Simulation summary

monoclinic HfO₂ with a fluorinated (001) face carrying bridging fluorine at an areal density of 7.6 nm⁻², F atom (in C5HF6O2; bonded to C, and to Hf of the surface) of reacted hexafluoroacetylacetone (enol) (split into C5HF6O2 (on Hf) and H (on O)), coverage 0.95 per nm² by r2SCAN on r2SCAN+rVV10 geometries (remark: one of several forms of this termination; the surface is metastable, as it has a lower form; other products may be lower) → Bader charge on F in the ground state -0.67 e, F Bader charge (core-hole state, incl. hole charge) 0.04 e, Bader electrons gained by the adsorbate upon core-hole creation (overestimates the charge transfer) 0.09
bare TiN(100), ordered monolayer of the phosphonic acid C18H39O3P (R-PO(OH)2 → RPO3H* + ½ H2, R = octadecyl), 3.74 molecules per nm², 1 per cell by rev-vdW-DF2 (remark: this kind of calculation missed its lab check; such changes were mostly too negative) → coating-induced work function change 0.38 eV
the transition state of the gas-phase protolysis TaI5 + HN(CH3)2 → Ta(N(CH3)2)I4 + HI, singlet path, step 1 of 2 by ωB97X-D3(BJ) → Ta–I separation for the bond that undergoes scission in the reaction 4.06 Å, tantalum-iodine bond order from Mayer analysis for the bond that the reaction breaks 0.22, H–N separation for the bond that undergoes scission in the reaction 1.07 Å, hydrogen-nitrogen bond order from Mayer analysis for the bond that the reaction breaks 0.75, Ta-N bond distance (bond that forms during the reaction) 2.24 Å, MBO of the Ta–N bond that forms in the reaction 0.59
amorphous In-Zn oxide (In:Zn = 1:3), O atom (bonded to 2 In and 2 Zn; 2.68 Å from the defect) at an O vacancy holding one H (charge +1; as H on metal; the missing O was bonded to 1 In and 3 Zn; nearest metals Zn at 1.8 Å, In at 2.1 Å, Zn at 2.5 Å, Zn at 2.6 Å and Zn at 2.9 Å) by LAK on r2SCAN geometries (remark: such values missed their lab check; a learned potential made the glass) → ¹⁷O quadrupolar coupling constant C_Q 3.68 MHz
N₂* on Si/Ti-terminated Ti₅Si₃(0001) by rev-vdW-DF2 (remark: the program warned about an electronic state) → closest N(ads)–Ti(surf) contact 1.90 Å, closest N(ads)–Si(surf) contact 2.04 Å, d_N–N of the adsorbed species 1.35 Å
the reaction H2* → 2 H* on Rh(211) precovered with 7.5 O per nm², 1.07 nm² cell by harmonic transition-state theory on optB88-vdW//rev-vdW-DF2 (remark: the same calculation in rev-vdW-DF2 missed its lab check on clean surfaces' barriers) → log10 of the rate constant of the forward reaction in s⁻¹ at 200 °C 12.8, log10 of the rate constant of the forward reaction in s⁻¹ at 300 °C 12.9, log10 of the rate constant of the forward reaction in s⁻¹ at 400 °C 12.9, log10 of the backward rate constant in site⁻¹ s⁻¹ at 300 °C and unit coverages 10.7
Q³ α-cristobalite SiO₂(101) surface (4.9 SiOH nm⁻²), band of the bend of OH bonded to Si (the lower in wavenumber of 2 such; one mode per cell) at the reacting site after the step O-H* + SiMe3(NC4H8) → O-SiMe2(NC4H8)* + CH4, 1.6 nm² cell by rev-vdW-DF2 (remark: such values missed their lab check in r2SCAN+rVV10; the product may have lower forms) → harmonic wavenumber 1048 cm⁻¹
amorphous Ga2O3, Ga atom (bonded to 5 O; 2.64 Å from the defect) (the higher in coupling of 2 such) at an O vacancy holding two H (charge +2; as one H on metal and a hydroxyl; the missing O was bonded to 3 Ga; nearest metals Ga at 1.7 Å, Ga at 2.1 Å, Ga at 2.9 Å, Ga at 3.3 Å and Ga at 3.4 Å) by r2SCAN meta-GGA (remark: such values missed their lab check; a learned potential made the glass) → ⁷¹Ga quadrupole coupling constant (C_Q) -13.3 MHz, ηQ 0.33
wurtzite GaN in P63mc, interstitial Rh, charge +2, spin 1/2, about Cs symmetry, nucleus: Ga with 4 N at 1.94 Å, 4.19 Å from the atom with the most spin by r2SCAN on HSE06 geometries → ⁶⁹Ga quadrupole coupling constant 11.4 MHz, spin-up minus spin-down electron count in the atom's Voronoi cell 0.027 electrons
distorted, bare (100) slab of cubic TaN, surface Ta atom (bonded to 5 N, and to O of the adsorbate; 0.2 Å below the adsorbate-free surface's top heavy atom) beside intact adsorbed MoOCl4, coverage 0.65 per nm² by PBEsol ΔSCF on r2SCAN+rVV10 geometries (remark: its lab check passed, but had no case like this; the thin slab distorts; the surface is metastable, as it has a lower form; partly dissociated, with a bond stretched by over 18%; the slab is probably too thin, so it may be 0.4 eV off; at best metastable, as a reacted form is lower) → Ta 4f7/2 chemical shift referenced to the substrate's own Ta 4f7/2 line 0.09 eV
a single Ga adatom on Ti(0001) by transition-state theory on PBEsol (remark: the same calculation in r2SCAN+rVV10 missed its lab check on barriers; the program warned about an electronic state; only a scale, as the barrier is under 3 kT) → per-path rate constant for hopping in the lowest-barrier direction at 100 °C 2.2e+11 s⁻¹, per-path rate constant for hopping in the lowest-barrier direction at 250 °C 4.7e+11 s⁻¹, per-path rate constant for hopping in the lowest-barrier direction at 400 °C 7.1e+11 s⁻¹
amorphous oxide of In and Ga in the atomic ratio 3:1, O atom (bonded to 3 In and 1 Ga; 3.88 Å from the defect) at interstitial H (charge -1; as H on metal; nearest metals In at 1.8 Å, In at 1.9 Å, Ga at 2.8 Å, In at 3.1 Å and In at 3.4 Å) by HSE06 on r2SCAN geometries (remark: such values missed their lab check; a learned potential made the glass; usually not the lowest form at this charge) → ¹⁷O quadrupolar coupling constant C_Q -2.46 MHz
ZnInGaO₄ (indium gallium zinc oxide) in #160, Pt at the Ga position, ordered model, charge -1, Pt relaxed off the site, no free-carrier scattering, 1e20 defects/cm³ by PBEsol (partly with r2SCAN force constants) + T-matrix and Boltzmann transport (remark: the same calculation in r2SCAN missed its lab check on dopants that give free carriers; the real, disordered material conducts heat much less well) → avg. phonon-defect scattering rate (ΔM only, f = 0.5 THz) 0.022 ns⁻¹, avg. phonon-defect scattering rate (ΔM only, f = 1 THz) 0.40 ns⁻¹, avg. phonon-defect scattering rate (ΔM only, f = 1.5 THz) 2.8 ns⁻¹, avg. phonon-defect scattering rate (ΔM only, f = 2 THz) 11 ns⁻¹, avg. phonon-defect scattering rate (ΔM only, f = 3 THz) 29 ns⁻¹, avg. phonon-defect scattering rate (ΔM only, f = 4 THz) 36 ns⁻¹
P at the grain boundary of a Σ7 (321)[1̄11] symmetric tilt bicrystal of fcc Cu, substituting for Cu, 4.18 solute atoms per nm² by r2SCAN + Landauer transport (remark: this method missed its lab check on pure metals' clean boundaries; may not be converged) → additional specific resistance due to the solute 0.366 fΩ m², specific resistance (resistance × area) 0.522 fΩ m², average probability of electron reflection 37.4 %, G/A (Landauer) 0.7156 ×10¹⁵ S/m²
dissociation step [Sn(C₂H₄NO₂)(H₂O)₂]⁺ = [Sn(C₂H₄NO₂)(OH)(H₂O)] + H⁺ (aqueous), ligand, in any protonation state: glycinate by PBE0-D3(BJ)/SMD//B3LYP-D4 with 12 explicit outer waters (remark: the same calculation in ωB97M-V/SMD missed its lab check; the method's mean absolute error on like measurements is 2.2 log units) → ionisation constant pKa at 25 °C 1.7
(2×2)-O/Ru(0001) (0.25 ML, hcp hollow), C atom (bonded to 3 H and C; 2.6 Å above the adsorbate-free surface's top heavy atom; one of 2 alike) of intact adsorbed SiH2(NEt2)2, coverage 0.57 per nm² by PBEsol ΔSCF on r2SCAN+rVV10 geometries (remark: not checked against measurements; partly dissociated, with a bond stretched by over 18%; at best metastable, as a reacted form is lower; a bond of the surface opens) → core-level C 1s binding-energy shift (relative to C bonded to 3 H and C in gaseous SiH2(NEt2)2, after adding the adsorbate-free surface's work function) -0.51 eV
the gas-phase ligand exchange Ti(CH3)Cl3 + SiH2Cl2 → TiH(CH3)Cl2 + SiHCl3 by ωB97X-D3(BJ) → newly formed Ti–H bond distance in product 1 1.68 Å, Mayer bond order of the new Ti-H bond in the first product 0.97, Hirshfeld charge of Ti in the first product 0.47 e, r(Si–Cl) for the bond formed in the second product 2.03 Å, Mayer bond order between the newly bonded Si and Cl atoms in the second product 1.22, Hirshfeld atomic charge of Si in the second reaction product 0.35 e
SiO₂ film on (112̄0)-oriented 4H-SiC, C atom (bonded to 1 C at 1.53 Å and 3 Si at 1.94 to 1.99 Å; 1.7 Å from the defect's centre; 5.4 Å into the 4H-SiC from the interface) at a Si vacancy (charge +2; 5.3 Å into the 4H-SiC from the interface) in a stack by r2SCAN ΔSCF on HSE06 geometries (remark: atoms' shifts narrowly missed their lab check; one small model of the interface; atoms move off their sites) → ΔBE (C 1s, same atom, with defect minus without) 1.73 eV
sapphire (alumina), interstitial Ni atom, net spin 1 μB at charge +3 and 2 μB at charge +2 by HSE06 hybrid DFT (remark: the carrier changes its orbital on the way; such barriers missed their lab check, and real ones can be far lower) → classical hole capture barrier at charge +2 from the configuration coordinate diagram 0.12 eV, ΔEb for h⁺ capture (Marcus), initial charge state +2 0.13 eV
amorphous InGaZnO₄ with an amorphous Al₂O₃ overlayer, added N atom (bonded to 1 H at 1.03 Å, 1 Ga at 1.92 Å, 1 Zn at 2.02 Å and 2 Al at 2.08 to 2.20 Å; 0.3 Å into the amorphous InGaZnO4 from the interface) at N on O's site with added H (charge 0; 0.7 Å into the amorphous InGaZnO4 from the interface) in a stack by HSE06 hybrid DFT (remark: one small model of the interface; includes a wider rearrangement of the stack) → q_N (IAO, ground state) -1.08 e
pristine MgO(100), etch step CCl4(g) → CCl3 (on 2 Mg) + Cl (on 2 Mg), where the CCl3 is held only through its Cl, with no bond from its C to the surface (CCl4 breaking its C-Cl bond), 1.41 nm² cell by HSE06-D3(BJ)//r2SCAN+rVV10 → theoretical energy gap Eg of the thin slab with its surface states prior to the reaction 4.87 eV, slab HOMO energy vs. vacuum before the reaction step -6.11 eV, E_LUMO (slab, before reaction, vs. vacuum) -1.24 eV
amorphous oxide of Ga and Zn in the atomic ratio 1:1, Ga atom (bonded to 4 O; 3.45 Å from the defect) at interstitial H (charge +1; as a hydroxyl; nearest metals Zn at 2.4 Å, Zn at 2.4 Å, Zn at 2.6 Å, Ga at 2.7 Å and Zn at 2.7 Å) by r2SCAN meta-GGA (remark: not checked against measurements; a learned potential made the glass; includes a lasting rearrangement of the glass; without the cell's charged background, about 0.2 eV higher per unit of positive charge; with the core hole its sign may differ) → Ga 1s binding energy shift without final-state effects, relative to the Ga average in the defect-free film 0.07 eV, initial-state ΔBE(Ga 1s) vs. the same atom without the defect -0.08 eV
ZrC (zirconium carbide) in #225, in tension along [111], other stresses relaxed by r2SCAN meta-GGA (remark: past the first instability in r2SCAN) → dilatation at 32.5% applied strain in tension 22.1 %, dilatation at 35% applied strain in tension 23.5 %, dilatation at 37.5% applied strain in tension 24.8 %, dilatation at 40% applied strain in tension 25.3 %
Cl loss from SiCl₄* to give SiCl₃* and Cl* on the Si-terminated (101̄2) facet of TaSi₂ already carrying 15.7 F adatoms per nm², 1.53 nm² cell by harmonic transition-state theory on r2SCAN+rVV10//rev-vdW-DF2 (remark: the same calculation in rev-vdW-DF2 missed its lab check on clean surfaces' barriers; the layer has a lower arrangement that the search missed; the barrier may be far too high, as the path may not begin at the reactant's lowest pose; the surface itself rearranges; counts from the reactant's rearranged layer; the top may be too high, as its layer is in a higher form than the reactant's; the search may have missed a lower arrangement of the layer; may include a further rebuilding of the surface; may be too fast, as any rise to the separated fragments isn't counted) → log10 of the reactive uptake coefficient at 300 °C, excluding site blocking by the layer -19.7
Ta₃N₅ (amorphous), one Ar atom, at one cell's bottleneck, centred 1.65 Å from the nearest atom of the undisturbed glass, closest contact Ar to N 2.61 Å by r2SCAN+rVV10 (remark: not checked against measurements; a learned potential made the glass; bonds of the glass change; what the saddle joins is unconfirmed; the barrier is only a lower bound for its path; a lower path may be missing) → overall permeation barrier along the optimal minimum-energy path (MEP) through the glass, referenced to the isolated gas species 5.61 eV, activation energy for diffusion, from the most stable site to the top of the easiest path through the glass 3.82 eV, zero-point vibrational energy correction to the permeation barrier height 0.03 eV
Si₂Cl₆/Si-terminated NiSi₂(111) with an Ni precoverage of 15.6 nm⁻², 1.15 nm² cell by optB88-vdW//rev-vdW-DF2 (remark: the same calculation in rev-vdW-DF2 missed its lab check on clean surfaces; it binds differently on the clean surface) → ΔΔE_ads vs. clean surface (positive = weaker binding) -0.43 eV
amorphous In-Ga-Zn-O (In:Ga:Zn = 1:4:1), Ga atom (bonded to 4 O at 1.81 to 1.87 Å) (the highest in coupling of 3 such), defect-free, quenched sample 6 by HSE06 on r2SCAN geometries (remark: such values missed their lab check; a learned potential made the glass) → ⁷¹Ga quadrupole coupling constant (C_Q) -7.6 MHz
hexagonal La₂O₃(0001) hydroxylated to 10.0 OH groups/nm², surface O atom (bonded to 2 H and 2 La; donating 2 H bonds to O; 0.2 Å above the adsorbate-free surface's top heavy atom) beside reacted SiH2I2 (split into H2ISi (on O) and I (on La)), coverage 0.83 per nm² by PBEsol ΔSCF on r2SCAN+rVV10 geometries (remark: its lab check passed, but had no case like this; one of several forms of this termination; the surface is metastable, as it has a lower form; other products may be lower; a little less sure, as it converged slowly) → BE(O 1s) relative to E_vac of the surface prior to adsorption (single-line experimental calibration) 536.04 eV
amorphous oxide of Ga and Zn in the atomic ratio 2:1, O atom (neighbours Ga at 1.86 Å (which has 4 O), Zn at 1.91 Å (4 O), Zn at 1.91 Å (4 O); 2.39 Å from the defect) at an O vacancy holding one H (charge +1; as H on metal; the missing O was bonded to 2 Ga and 2 Zn; nearest metals Zn at 1.9 Å, Ga at 1.9 Å, Zn at 2.4 Å, Ga at 2.4 Å and Zn at 3.4 Å) by r2SCAN meta-GGA (remark: such values missed their lab check; a learned potential made the glass) → ¹⁷O quadrupolar coupling constant C_Q 5.76 MHz, ηQ 0.23
gaseous GaMeEt, name: ethyl(methyl)gallium by G0W0@ωB97X-D3(BJ)//ωB97X-D3(BJ) (remark: not checked against measurements) → IE of occupied level 1, numbered from the top with degenerate levels merged 7.0 eV, IE of occupied level 2, numbered from the top with degenerate levels merged 9.2 eV, IE of occupied level 3, numbered from the top with degenerate levels merged 9.8 eV, IE of occupied level 4, numbered from the top with degenerate levels merged 12.5 eV, IE of occupied level 5, numbered from the top with degenerate levels merged 12.7 eV, IE of occupied level 6, numbered from the top with degenerate levels merged 13.0 eV
gas-phase ligand-exchange reaction Co(CH₂CHCH₂)(CO)₃ + SiH₂I₂ → CoI(CO)₃ + SiH₂ICH₂CHCH₂ by transition-state theory with Eckart tunneling on ωB97M-V//ωB97X-D3(BJ) (remark: not checked against measurements; needs a change of spin, so may be far slower; another path, which needs no crossing of spins, may set the rate) → common logarithm of the limiting high-pressure second-order rate constant in cm³/(molecule·s) at 100 °C via the triplet pathway -28.6, common logarithm of the limiting high-pressure second-order rate constant in cm³/(molecule·s) at 200 °C via the triplet pathway -25.5, common logarithm of the limiting high-pressure second-order rate constant in cm³/(molecule·s) at 300 °C via the triplet pathway -23.5, common logarithm of the limiting high-pressure second-order rate constant in cm³/(molecule·s) at 400 °C via the triplet pathway -22.0
(Sr, Ge)-codoped w-AlN with Sr on 25% and Ge on 25% of cation sites, stress-free, one quasi-random Al24Sr12Ge12N48 cell by HSE06 on r2SCAN+rVV10 geometries (remark: this method missed its lab check) → theoretical bandgap energy (counting any defect levels) 2.0 eV